DFT results

formula & case & method & remark & ΔBE(Hf 4f7/2) vs. the substrate peak [eV] \\
\hline
hydroxylated m-HfO$_2$($\bar{1}$11) with terminal and bridging OH coverages of 2.3 and 2.3 nm⁻² & surface Hf atom (bonded to 6 O, and to N of the adsorbate; 1.7 Å below the adsorbate-free surface's top heavy atom) beside the adsorbed product of the step O-Hf(NEtMe)3* + H2O → O-Hf(NEtMe)2(OH)* + HNEtMe (earlier: Hf(NEtMe)4 binds at O-H and loses NEtMe as HNEtMe), 0.76 nm⁻² coverage & HSE06 ΔSCF on r2SCAN+rVV10 geometries & its lab check passed, but had no case like this; the product may have lower forms; less sure for a transition metal in a compound & 0.10 \\